Simulation summary

compound; symmetry; system; theory; remark; result
Nb; #229; isolated 3.99 nm thick (110) slab, 17 atomic layers, 300 K, current along [001]; PBEsol + non-self-consistent spin-orbit coupling on rescaled r2SCAN geometries; "not checked against measurements; a lower magnetic state may have been missed"; "ballistic conductance per width 89.6 G₀/nm; ballistic conductance per cross-sectional area 1.76 ×10¹⁵ S/m²; ratio to the bulk's ballistic conductance per area 0.891; ratio to the bulk's conductivity (at the same constant relaxation time) 0.815"
Si-site vacancy in the interface region of SiO₂ on a 4H-SiC(112̄0) substrate; -; 0.7 Å into the 4H-SiC from interface 2, at a site bonded to 3 C + 1 O; DFT-r2SCAN; "one site in one model; a metastable level in HSE06; the defect moves or rebonds away from this site; includes a wider rearrangement of the stack; its rebonding leaves an atom further out short of a bond; a broken-symmetry spin state; the same calculation in HSE06 missed its lab check"; "transition level above valence band of 4H-SiC (+1/0) 2.21 eV; transition level above valence band of 4H-SiC (0/-1) 1.28 eV"
luzonite Ga₃AlAs₄; -; In substitutional on Al (In_Al), an ordered alloy; r2SCAN with HSE06 band edges; -; only stable charge 0.00 e
monoclinic HfO2; P21/c; C on O's site next to interstitial Cu, charge 0, spin 1/2, on the O site with 4 Hf at a mean 2.20 Å, about C1 symmetry, nucleus: O with 3 Hf at 2.04 to 2.14 Å, 2.65 Å from the atom with the most spin; DFT-HSE06; -; "principal ¹⁷O hyperfine value (smallest in size) -4.34 MHz; principal ¹⁷O hyperfine value (middle in size) -4.74 MHz; principal ¹⁷O hyperfine value (largest in size) -20.1 MHz; core-polarization part of the isotropic ¹⁷O hyperfine coupling 3.84 MHz"
bare Pt(111); -; "C atom (in C2H5Zn; bonded to 3 H and C) of the adsorbed product of the step ZnEt2 → ZnEt* + Et*, coverage 0.94 per nm²"; r2SCAN on r2SCAN+rVV10 geometries; "the program warned about the relaxation's electronic state; the product may have lower forms"; "Bader charge of C (ground state) 0.00 e; Bader charge of C (with the core hole, counting its charge) -1.08 e; adsorbate's gain of Bader electrons with the core hole (which overstates the charge transfer) 0.48"
amorphous Ga-Zn oxide (Ga:Zn = 1:2); -; "O atom (bonded to 4 Zn; 2.83 Å from the defect) at an O vacancy holding one H (charge -1; as H on metal; the missing O was bonded to 1 Ga and 3 Zn; nearest metals Zn at 1.8 Å, Zn at 1.9 Å, Ga at 2.3 Å, Zn at 2.4 Å and Zn at 3.3 Å)"; DFT-r2SCAN; "not checked against measurements; a learned potential made the glass; metals trap two of the electrons, and in HSE06 such forms are almost never as stable as charge +1; includes a lasting rearrangement of the glass; without the cell's charged background, about 0.2 eV higher per unit of positive charge; with the core hole its sign may differ"; "initial-state O 1s binding-energy shift (relative to its element's mean in the defect-free film) -0.22 eV; initial-state O 1s binding-energy shift (relative to the same atom without the defect) 0.21 eV"
HfZrO₄; #7; Si–O complex (Si_Hf–Oᵢ), polar orthorhombic phase, Hf and Zr in alternate (001) planes, charge +1, spin 1/2, about C1 symmetry, nucleus: O with 1 O at 1.31 Å, 1 Hf at 2.28 Å and 1 Zr at 2.31 Å, 1.31 Å from the atom with the most spin; PBEsol on HSE06 geometries; this charge is never the stable one; "isotropic ¹⁷O hyperfine coupling a -11.9 MHz; axial ¹⁷O hyperfine coupling b (A∥ = a + 2b) -49.2 MHz; quadrupole coupling eQVzz/h of ¹⁷O -14.4 MHz; net spin on the atom (in its Voronoi cell) 0.285 electrons"
chlorinated α-Al₂O₃(0001) (5.1 terminal Cl/nm², 5.1 bridging OH/nm²); -; "surface O atom (bonded to 3 Al, and to Zn of the adsorbate; 2.7 Å below the adsorbate-free surface's top heavy atom; one of 2 alike) beside the adsorbed product of the step O-H* + ZnEt2 → O-ZnEt* + C2H6, coverage 0.73 per nm²"; r2SCAN ΔSCF on r2SCAN+rVV10 geometries; "its lab check passed, but had no case like this; the product may have lower forms"; "core-level O 1s binding energy (from the vacuum level of the adsorbate-free surface, calibrated to one measured line) 538.08 eV; core-level O 1s binding-energy shift (relative to the substrate's own line) -0.04 eV; initial-state part of the O 1s shift (relative to the substrate's own line) 0.22 eV; final-state (screening) part of the O 1s shift (relative to the substrate's own line) -0.26 eV"
Cu/Mg(0001) (single adatom, B step, triangular microfacet); -; -; DFT-PBEsol; the adatom is metastable, as it's lower once it enters or rearranges the surface; energy at the step's foot relative to the terrace -0.793 eV
decomposition of adsorbed Al(N(CH₃)₂)3Cl to adsorbed Al(N(CH₃)₂)3 and adsorbed Cl on RuAl(110) terminated by both Al and Ru; -; -; rev-vdW-DF2; this method puts whole depositions too far uphill; reaction energy (each species adsorbed separately) -0.33 eV
amorphous In-Zn-O with In:Zn = 1:2; -; "O atom (bonded to 1 In and 3 Zn; 3.92 Å from the defect) at interstitial H (charge -1; as a hydroxyl; nearest metals Zn at 2.5 Å, Zn at 2.5 Å, In at 2.7 Å, In at 2.9 Å and Zn at 3.0 Å)"; LAK on r2SCAN geometries; "such values missed their lab check; a learned potential made the glass; it may ionize in a larger cell; metals trap two of the electrons, and in HSE06 such forms are almost never as stable as charge +1; includes a lasting rearrangement of the glass; the sign means little, as η is near 1"; quadrupole coupling C_Q of ¹⁷O -2.71 MHz
polar o-phase (Pca21) Hf₀.₅Zr₀.₅O₂ (111) layer between two grounded Pt (111) contacts; -; 6 cation planes thick, ordered alloy, fcc Pt strained to fit the film, abrupt single-domain model, polarization counted from cubic fluorite, with 1 O removed for each outermost cation at its top interface, at the top electrode; r2SCAN+rVV10; "this method missed its lab check; an electrode reconstructed; includes any change in the interface's bonding"; "change in the electron barrier on polarization switching (pointing away from the electrode minus toward it) 0.42 eV; effective screening length 0.064 Å"